Tl4ZrS4 [P-421c] (carriers: holes) was studied in HSE06 with spin-orbit coupling where it matters, at 300 K, where its hole density-of-states effective mass (HSE06) equals 2.69 m_e. Within HSE06 with spin-orbit coupling where it matters, at 300 K, Be2Si2As3P [C2] is found to have a hole density-of-states effective mass (HSE06) of 0.54 m_e. half-Heusler HfIrSb was studied in HSE06 with spin-orbit coupling where it matters, at 300 K, where its hole density-of-states effective mass (HSE06) equals 0.94 m_e. Within HSE06 with spin-orbit coupling where it matters, at 300 K, Mg₂₃ZnSb₄As₄N₈ [Pmm2] is found to have a hole density-of-states effective mass (HSE06) of 0.34 m_e.